Calculated properties

BaLaNb₂O₃N₃ (P1) was studied in HSE, where its total (electronic + ionic) dielectric constant equals 50.